Crystal, Symmetry, Functional, Theoretical band gap [eV]
Cu2SiSe3, "Cc, monoclinic", DD-r2SCANH with spin-orbit coupling, 1.3